formula	symmetry	case	functional	remark	result
O_i close to the Ge(001)–HfO2 boundary	-	0.5 Å into the Ge from interface 1, the upper (001) face of Ge against HfO2, bonded to 2 Ge at charge +2, bonded to 1 Ge + 1 Hf at charge -2	TASK	one site in one model; a metastable level in HSE06; the defect moves or rebonds away from this site; its depth differs with its charge; the same calculation in HSE06 missed its lab check	-1/-2 CTL with respect to the VBM of Ge 0.18 eV
the aqueous cleavage of the Al-As bond of AlCl2(H2O)-AsH2 (a cluster model of AlAs) by HCl	-	3 further explicit waters, etchant at 1 mol/L, its parts already together, a path on which the metal first binds the new group	ωB97M-V/C-PCM//B3LYP-D4	this method missed its lab check; the metal has fewer neighbors than in many solids, so may react far more easily than its film; the metal may hold too few waters; ωB97M-V's barriers on metals are below measured ones	Gibbs energy of activation at 25 °C taken as the largest increase from the reactants or any preceding minimum 45.6 kJ/mol; log10 of the Eyring rate constant per bond (s⁻¹) at 25 °C and 1 M preassociated etchant 4.8
Si dangling bond backed by three C near the nitrided SiO2/4H-SiC interface on the polar faces	-	0.7 Å into the 4H-SiC from interface 1, the Si face, (0001), of 4H-SiC against nitrided SiO2, total charge 0, reaction: Si• + HCl → Si-Cl + H	HISS + transition-state theory with a kT/h prefactor	one path at one site in one model; not checked against measurements	common logarithm of the forward rate coefficient in s⁻¹, with zero-point correction, at 125 °C 10.8; common logarithm of the forward rate coefficient in s⁻¹, with zero-point correction, at 400 °C 11.9; log10 of the ZPE-corrected reverse rate constant in s⁻¹ at 125 °C 2.3; log10 of the ZPE-corrected reverse rate constant in s⁻¹ at 400 °C 6.9
the aqueous oxidation of the Ge-H bond of GeH(SiH3)2-H (a cluster model of SiGe) by peracetic acid with HF	-	3 further explicit waters, etchant at 1 mol/L, its parts already together, one-step oxidation	ωB97M-V/SMD//B3LYP-D4	this method missed its lab check; the change with temperature is unreliable; B3LYP-D4 and ωB97M-V disagree, so the saddle may be misplaced; probably too high, as this functional overestimates saddles with a long O-O bond; ωB97M-V's barriers for Ge and SiGe are far above those from measured etch rates	Gibbs energy of activation at 80 °C taken as the largest increase from the reactants or any preceding minimum 136.1 kJ/mol; log10 of the Eyring rate constant per bond (s⁻¹) at 80 °C and 1 M preassociated etchant -7.3
Al(CH3)3(ads) on Rh(100)	-	-	rev-vdW-DF2	this method missed its lab check	binding energy to the surface (negative if bound) -2.33 eV; E_form (ref. Al(s), CH4(g), H2(g)) -0.32 eV
substitutional Zr atom in the top layer of Ru(10-10)	-	-	rev-vdW-DF2	this method missed its lab check on pure metals	E_sub (Zr replacing Ru, solid Zr and Ru as references) -1.87 eV; seg. energy (ref. like site at depth 4.6 Å, negative favors this site) -1.45 eV
H/Ge(111) at a coverage of one H on every top-layer Ge atom	-	etch step (*Ge)GeH2(OH) → *GeH + GeH(OH)(g) (GeH(OH) leaving), periodic slab with a lateral area of 1.25 nm²	HSE06-D3(BJ)//r2SCAN+rVV10	its k-points omit Γ, so the gap may be too wide	calculated E_gap (thin slab, incl. surface states, before reaction) 1.82 eV; highest occupied level of the slab relative to the vacuum level before reaction -5.07 eV; position of the slab's lowest empty level prior to reaction, with the vacuum level set to zero -3.25 eV; calculated transition-state bandgap of the thin slab with surface states 1.52 eV; calculated HOMO–LUMO gap of the thin slab after the step (including surface states, any gaseous product removed) 1.82 eV; highest occupied energy level of the slab relative to vacuum after the reaction step and removal of any gaseous product -4.87 eV
lone Ar atom on free-standing graphene missing two adjacent carbon atoms	-	-	RPBE-D3(0) on r2SCAN+rVV10 geometries	r2SCAN+rVV10 missed its lab check on the few such cases measured; bonds of the sheet break open; the top is a crossing of two spin states, not a saddle; the spin crossing may be too high; partly strain, at r2SCAN+rVV10's lattice constant	saddle-point energy for passage through the sheet, referenced to the gas phase 8.00 eV; penetration barrier relative to the physisorption minimum 8.08 eV
tetragonal SrTiO3(001) with TiO2 termination, initially bare, after uptake of 9.9 HF/nm²	-	lateral cell area of 1.21 nm²	r2SCAN+rVV10	a rebuilt layer, which a real surface needn't reach	VBM of the upper half of the slab vs. vacuum -7.33 eV; conduction band minimum of the slab's upper half relative to vacuum -4.99 eV
fluorinated α-Al2O3(0001), with 10.2 F per nm²	-	reaction AlI* + 2 F* → Al vacancy + AlF2I(g) at a top Al atom (originally bonded to 3 F and 3 O), in a rebuilt form of the surface, 1.37 nm² cell	RPBE//r2SCAN+rVV10	not checked against measurements; the surface has many rebuilt forms, and lower ones may exist	energy to desorb the etch product 2.95 eV
gas-phase abstraction reaction of Hf(CH3O)4 with OH to give Hf(CH3O)3(HCHO) and H2O	-	-	PBE0-D3(BJ)//ωB97X-D3(BJ)	the same calculation in ωB97M-V missed its lab check on transition metals' reaction enthalpies	ΔH of reaction at 298 K -100.1 kJ/mol
(Al, Mo) co-doped monoclinic Hf0.5Zr0.5O2 (P21/c) with 12.5% Al and 6.25% Mo on the cation sites	-	σ = 0, single SQS configuration, Hf13Zr13Al4Mo2O64	r²SCAN	not checked against measurements	relative energy with respect to the ferroelectric Pca2_1 phase -61.3 meV per formula unit
α-cristobalite SiO2(101) with 4.9 single silanols per nm²	-	band of the O-H stretch of hydrogen-bonded OH bonded to Ta (one mode per cell) at the reacting site after the step Ta-O-H* + HfCl4 → Ta-O-HfCl3* + HCl (earlier: TaCl5 binds at O-H and loses Cl as HCl, then H2O replaces the grafted group's Cl with OH, releasing HCl (four times)), 1.6 nm² cell	PBEsol	not checked against measurements; the product may have lower forms; rough, from few k-points	IR band intensity per simulation cell (sum over both field directions parallel to the surface) 3000 km/mol
amorphous Ga-Zn oxide (Ga:Zn = 1:2)	-	O atom (of a hydroxyl; neighbours Ga at 1.91 Å (which has 4 O), Zn at 2.06 Å (4 O), Zn at 2.15 Å (4 O); H at 0.980 Å; 0.98 Å from the defect) at interstitial H (charge -1; as a hydroxyl; nearest metals Ga at 2.4 Å, Zn at 2.4 Å, Zn at 2.5 Å, Zn at 2.6 Å and Zn at 2.7 Å)	HSE06 on r2SCAN geometries	such values missed their lab check; a learned potential made the glass; metals trap two of the electrons, and in HSE06 such forms are almost never as stable as charge +1	¹⁷O C_Q -5.39 MHz; η (EFG) 0.88
amorphous ternary oxide containing gallium and zinc in a mole ratio of 2 to 1	-	Zn atom (bonded to 4 O at 1.85 to 2.06 Å), defect-free, melt-quenched sample 3	HSE06 on r2SCAN geometries	such values missed their lab check; a learned potential made the glass	⁶⁷Zn quadrupolar coupling constant C_Q -32.9 MHz
AuAl2	Fm-3m	free-standing 0.8 nm thick (100) film, 5 atomic layers, both faces Al-terminated	r²SCAN	-	N(E_F) 0.604 states/(eV atom)
CH3CHI adsorbed on Ir(111) precovered with 1.9 (Cp) per nm²	-	1.61 nm² cell	r2SCAN+rVV10//rev-vdW-DF2	the same calculation in rev-vdW-DF2 missed its lab check on clean surfaces; the layer has a lower arrangement that the search missed	energy of formation from CH4(g), HI(g) and H2(g) 0.53 eV
cubic yttrium oxide	Ia-3, No. 206	Al on the Y site, Y site, CN = 6 (O), d_avg = 2.28 Å, M = 1 μB (q = +1), 0 μB (q = 0)	HSE06	the carrier changes its orbital on the way; the host also self-traps holes; such barriers missed their lab check, and real ones can be far lower	Marcus hole-capture barrier, q = 0 0.02 eV
monoclinic ZrO2	P21/c	Au on Zr's site, net spin 1 μB at charge -2 and 0 μB at charge -3, in a metastable form at charge -3	DD-r2SCAN	the host also self-traps holes; such barriers missed their lab check, and real ones can be far lower	Marcus hole-capture barrier, q = -3 1.22 eV
amorphous ternary oxide containing indium and zinc in a mole ratio of 1 to 5	-	O atom (of a hydroxyl; neighbours Zn at 1.98 Å (which has 4 O), Zn at 2.01 Å (5 O), Zn at 2.14 Å (5 O); H at 0.968 Å; 0.97 Å from the defect) at interstitial H (charge -1; as a hydroxyl; nearest metals Zn at 2.2 Å, Zn at 2.3 Å, Zn at 2.4 Å, Zn at 2.4 Å and Zn at 2.5 Å)	HSE06 on r2SCAN geometries	such values missed their lab check; a learned potential made the glass; metals trap two of the electrons, and in HSE06 such forms are almost never as stable as charge +1; includes a lasting rearrangement of the glass	¹⁷O C_Q -6.15 MHz; η (EFG) 0.05
a shorted capacitor of wurtzite Al0.67Sc0.33N (0001) between Pt(111) electrodes	-	8 cation planes thick, ordered alloy with zigzag chains of the rarer cation, fcc Pt strained to fit the film, abrupt single-domain model, with Ta in place of the metal of the electrode's first plane at its top interface, polarized away from the top interface	LDA on r2SCAN+rVV10 geometries	not checked against measurements; an electrode reconstructed	internal electric field along the film normal (positive along the polarization) 7.6 MV/cm
bare Nb(110) following fluorine adsorption, 6.5 × 10¹⁴ cm⁻² F added	-	removal of one surface atom as Nb(g), lateral cell area of 0.92 nm²	r2SCAN+rVV10	not checked against measurements; an upper bound	minimum removal energy over the sites sampled, any ligands coming from the surface 8.05 eV
tungsten carbide	P-6m2, No. 187	vacancy-assisted Rh migration, substitutional on the C site, paired with V_C	RPBE on r2SCAN geometries	the same calculation in r2SCAN missed its lab check; an upper bound	diffusion activation energy at constant vacancy concentration 2.46 eV
gaseous Al(SH)3	-	name: tris(sulfanyl)aluminium	binary-encounter-Bethe (BEB) theory on G0W0 levels//ωB97X-D3(BJ)	not checked against measurements	100 eV total electron ionisation (EI) cross-section 14.2 Å²; 200 eV total electron ionisation (EI) cross-section 10.5 Å²; 500 eV total electron ionisation (EI) cross-section 5.79 Å²; 1000 eV total electron ionisation (EI) cross-section 3.42 Å²
amorphous In-Ga-Zn oxide (In:Ga:Zn = 10:1:1)	-	O atom (bonded to 3 In at 2.02 to 2.12 Å), defect-free, quenched sample 7	HSE06 on r2SCAN geometries	such values missed their lab check; a learned potential made the glass	¹⁷O C_Q 5.51 MHz
F-terminated m-HfO2(-111) (18.3 F nm⁻²)	-	reaction Hf(CF3COO)3* + F* + CF3COOH(g) → Hf(CF3COO)4* + HF(g) at a top Hf atom (originally bonded to 6 F; already out on the surface, 6.3 Å from its lattice site), on a reconstructed surface, cell area 1.31 nm²	HSE06-D3(BJ)//r2SCAN+rVV10	not checked against measurements; crowded by its periodic images; includes a rearrangement of the surface; the surface has many rebuilt forms, and lower ones may exist; the surface is metastable, as it has a lower form	ΔE_rxn for the ligand-uptake step -0.36 eV
the aqueous cleavage of the Al-N bond of Al(NH2)2(NH3)-NHAl(NH2)2(NH3) (a cluster model of AlN) by OH⁻	-	3 further explicit waters, etchant at 1 mol/L, hydrolysis	ωB97M-V/SMD//B3LYP-D4	this method missed its lab check; a structure keeps a stray imaginary mode; the metal has fewer neighbors than in many solids, so may react far more easily than its film; the metal may hold too few waters; ωB97M-V's barriers on metals are below measured ones; forms with a further bridge, which can be much lower, were left out	Gibbs energy of activation at 25 °C taken as the largest increase from the reactants or any preceding minimum 36.0 kJ/mol; common logarithm of the transition-state theory (TST) rate per bond per second in 1 molar etchant at 25 °C 6.5
amorphous Al2O3 film on amorphous InGaZnO4	-	O vacancy with added 2 H (charge +2; 6.8 Å into the amorphous InGaZnO4 from the interface; nearest its centre are H at 0.5 Å, In at 1.8 Å and H at 1.9 Å) in a stack	PBEsol on HSE06 geometries	atoms' shifts narrowly missed their lab check; one small model of the interface; includes a wider rearrangement of the stack; atoms move off their sites	defect-induced O 1s BE shift in the initial-state approximation (one atom, 4.4 Å from the defect center) 0.46 eV
amorphous mixed oxide of indium, gallium and zinc in the atomic proportions 1:3:6	-	O atom (bonded to 4 Zn; 3.20 Å from the defect) at interstitial H (charge +1; as a hydroxyl; nearest metals Zn at 2.3 Å, Zn at 2.4 Å, Zn at 2.8 Å, Zn at 2.9 Å and In at 2.9 Å)	r²SCAN	such values missed their lab check; a learned potential made the glass	¹⁷O C_Q -1.02 MHz; η (EFG) 0.64
rutile GeO2:H (P42/mnm) with H_O on 2.08% of O sites, 1.5×10²¹ cm⁻³	-	periodically repeated neutral dopants, lattice constants fixed at the undoped r2SCAN values, no SOC	r²SCAN	not checked against measurements	E_F − E_C (undoped host with the same number of electrons in jellium) 1.288 eV
gaseous SbCl2(NEtMe)	-	name: dichloro(ethylmethylamido)antimony	ωB97M-V without VV10//ωB97X-D3(BJ)	not checked against measurements	electronic contribution to the mean static polarizability 17.1 Å³
a free-standing (0001) film of 6 cation layers cut from wurtzite (P63mc) AlN	-	2×2 cell, with 2 × (Cl⁻ added on the positive face and H⁺ added on the negative face) per 33 Å² cell	r2SCAN+rVV10	not checked against measurements; includes the effect of the field from its faces' net charge; the bare film is only metastable	energy of reaction of the pristine film with HCl, per charge pair formed on its faces (negative if exothermic) -6.178 eV